First-principles data

1T-vanadium(IV) sulfide; HSE06+D3(BJ); electronic density of states near the Fermi level (within about 0.4 eV) 0.101 states/eV per atom; electron spin polarization in an energy window around E_F 65.81 %; max. atomic spin moment m_s 1.192 Bohr magnetons
NbWS4 (P1), neutral V_W, cell size N_atoms = 36; rev-vdW-DF2; electronic density of states near the Fermi level (within about 0.4 eV) 0.525 states/eV per atom
Ni2InSn (Pmm2), neutral V_Sn (site 3 of 3), cell size N_atoms = 24; BEEF-vdW; electronic density of states near the Fermi level (within about 0.4 eV) 0.552 states/eV per atom
Pd6NiCu (P4/mmm), neutral Ni_Pd (next to 2 Cu, 2 Ni and 8 Pd), cell size N_atoms = 32; DFT (r2SCAN) (remark: doubtful: the cells may be in different spin or electronic states, so their differences needn't come from the stated change); electronic density of states near the Fermi level (within about 0.4 eV) 0.942 states/eV per atom; electron spin polarization in an energy window around E_F -35.55 %; total magnetization of the cell 11.28 Bohr magnetons; max. atomic spin moment m_s 1.183 Bohr magnetons
Zr2FeSi2 (C2/m), neutral Fe_Si (9-fold site), cell size N_atoms = 30; DFT (r2SCAN); electronic density of states near the Fermi level (within about 0.4 eV) 0.646 states/eV per atom; electron spin polarization in an energy window around E_F -15.78 %; total magnetization of the cell 10.56 Bohr magnetons; max. atomic spin moment m_s 2.334 Bohr magnetons
ScZr5N6 (C2/m); hybrid DFT (HSE06); electronic density of states near the Fermi level (within about 0.4 eV) 0.254 states/eV per atom
A15 Nb3Ir, Ga_Ir, 1 out of 8; vdW-DF2; electronic density of states near the Fermi level (within about 0.4 eV) 0.843 states/eV per atom
Pt2In3 (P-3m1), Ir_Pt, 1 out of 12; DFT (LDA); electronic density of states near the Fermi level (within about 0.4 eV) 0.263 states/eV per atom
alpha-Ti3C2Si, Pb_Si, 1 out of 8; BEEF-vdW; electronic density of states near the Fermi level (within about 0.4 eV) 0.323 states/eV per atom
Ti6InBi (Pm-3), neutral V_In, cell size N_atoms = 32; DFT-PBEsol; electronic density of states near the Fermi level (within about 0.4 eV) 1.552 states/eV per atom
Zr3NbTe8 (R-3m), Al_Nb, 1 out of 4; r2SCAN+D3(BJ); electronic density of states near the Fermi level (within about 0.4 eV) 0.386 states/eV per atom
TaCo2 (Fd-3m), As_Co, 1 out of 16; DFT (r2SCAN); electronic density of states near the Fermi level (within about 0.4 eV) 0.996 states/eV per atom; electron spin polarization in an energy window around E_F 1.71 %; total magnetization of the cell 24.29 Bohr magnetons; max. atomic spin moment m_s 1.554 Bohr magnetons
Hf5CdSi4 (Imma), far pair; LAK; electronic density of states near the Fermi level (within about 0.4 eV) 0.484 states/eV per atom
Fe5Ge3 (P6_3/mcm), Co_Fe (8-fold site), 1 out of 20; hybrid DFT (HSE06); electronic density of states near the Fermi level (within about 0.4 eV) 0.331 states/eV per atom; electron spin polarization in an energy window around E_F -21.86 %; max. atomic spin moment m_s 3.199 Bohr magnetons
HgSnBi2 (Fm-3m), Al_Sn, 1 out of 8; optPBE-vdW; electronic density of states near the Fermi level (within about 0.4 eV) 0.620 states/eV per atom
Ca5Cu2Cd (Fmmm), La_Ca (9-fold site), 1 out of 20; r2SCAN+SOC; electronic density of states near the Fermi level (within about 0.4 eV) 0.717 states/eV per atom